First-principles data

## Hf3Zr2Si4 (space group P21/c), (102) surface
r2SCAN results
work function: 3.90 eV

## Sc4TiN5 (space group I4/m)
PBEsol results
net magnetic moment: 0.00 μB/atom

## Hf2ZrN4 (space group Pnma, no. 62), (001)-oriented surface
r2SCAN results
ionization energy: 5.26 eV

## VCo (space group Fd-3m, no. 227), (211)-oriented surface
r2SCAN results
surface energy: 2.67 J/m2